r2SCAN+D3(BJ) run on InSiTe3 (space group P-31m, No. 162), (0001)-plane biaxial strain: +1.6% finished: calculated smallest direct gap = 0.965 eV
hybrid DFT (HSE06) run on Ga4BNP4 (space group R3m, No. 160) finished: calculated smallest direct gap = 0.487 eV, hole mass (harmonic mean over directions) = 0.279 m_e